Calculated properties

| Crystal | Space group | System | Functional | Remark | Result |
|---|---|---|---|---|---|
| AsClCuIn | I2_12_12_1, orthorhombic | +3.6% biaxial strain in the (001) plane | DFT-PBEsol | doubtful: the gap is so narrow that the bands may be crossed or inverted | calculated direct band gap 0.120 eV |
| ordered Ga0.5Al0.5P0.25Sb0.75 | Pm, monoclinic | - | DFT (LDA) | doubtful: it includes the strain energy of another functional's geometry | E_form -0.16 eV atom⁻¹ |
| Fe2BSb | P21 | +1.5% biaxial strain in the (001) plane | DFT-PBE | - | calculated band gap 0.00 eV |
| F2HfTe | P4/mmm, tetragonal | -1% biaxial strain in the (001) plane | DFT-PBEsol | - | strain energy 4.057 meV/atom; average in-plane stress (tensile positive) -2.552 GPa |